First-principles data

[optPBE-vdW] Cu2Rh3 (R-3m, No. 166): volume = 13.5 Å³ per atom
[SevenNet-0 (machine-learned potential)] Al2NiTi2 (R3m, No. 160): lowest optical phonon at the zone centre (negative if imaginary) = 52.15 cm⁻¹
[DFT-PBEsol] La2NP (P4/nmm, No. 129): formation energy = -1.35 eV per atom
[RPA@r²SCAN] CSiTi2 MAX phase: formation energy = -0.80 eV per atom
[DFT (r2SCAN)] As2SnZn (Ama2, No. 40): density = 5.476 g/cm³, mean distance to the nearest neighbour = 2.493 Å, lattice constant a = 8.304 Å, lattice constant b = 8.302 Å, lattice constant c = 11.75 Å [experiment: As2SnZn (chalcopyrite, I-42d): density = 5.53 g/cm³ (pycnometric)]
[DFT-PBEsol] N4Sc2SnZn (Pm, No. 6): shear modulus (Hill average) = 47.18 GPa, Young's modulus (Hill average) = 127.0 GPa, Poisson's ratio (Hill average) = 0.346, longitudinal speed of sound in a polycrystal = 6.356 km/s, transverse speed of sound in a polycrystal = 3.083 km/s
[HSE06+D3(BJ)] S2Se4SnTa2 (P3m1, No. 156): calculated band gap = 0.00 eV
[DFT (r2SCAN)] Hf2NiPtSi4 (Pm, No. 6), biaxial ε_∥ = -1.5%, (001) plane: longest distance from Hf to its first shell of neighbours = 3.682 Å, strain normal to the (001) plane = 1.969 %